DFT results

| Crystal | Case | Method | Attractive force drawing OH back to the surface after 6.49 fs [eV/Å] | Attractive force drawing OH back to the surface after 13.42 fs [eV/Å] | Attractive force drawing OH back to the surface after 19.66 fs [eV/Å] | Attractive force drawing OH back to the surface after 27.79 fs [eV/Å] | Attractive force drawing OH back to the surface after 36.62 fs [eV/Å] | Attractive force drawing OH back to the surface after 45.62 fs [eV/Å] |
|---|---|---|---|---|---|---|---|---|
| rearranged form of hydroxylated hexagonal La2O3(0001), with OH | recoil ejection of OH from the surface, kick along the outward normal to the group OH as a whole, which has 2 O-La bonds to the surface and whose O lies 0.76 Å below the highest atom, 1.20 nm² cell at 0 K, one trajectory after a recoil of 6.239 eV | r2SCAN molecular dynamics | 1.59 | 1.73 | 1.53 | 1.22 | 0.90 | 0.70 |